We ran CCSD(T)//ωB97X-D3(BJ) on the gas-phase dissociation Mg(OMe) → Mg + OCH3 (remark: not checked against measurements) and found that its bond dissociation energy at 0 K is 2.56 eV.
When IrIn₃ [No. 62] (r2SCAN structure, axes c < a < b) is calculated with LAK, the mean Fermi velocity is 5.84 ×10⁵ m/s.
We ran r2SCAN+rVV10 on single In atom on freestanding 1T-PtS₂ monolayer with one S vacancy in the top S layer (at the transition state for passing through) and found that its height above the sheet's mid-plane is 1.01 Å, its Bader charge of In is 0.97 e, its Hirshfeld moment of In is 0.04 μB, its net spin moment is 1 μB, its shortest In-Pt distance is 2.52 Å and its deformation energy of the sheet is 3.89 eV.
When an isolated system of one neutral argon atom and one neutral chromium atom (lowest electronic state found, relative to the separate atoms) is calculated with scalar-relativistic CCSD(T) (remark: not checked against measurements; less sure, as one determinant describes the pair poorly), the interaction energy (1.5 Å apart) is 11.50 eV.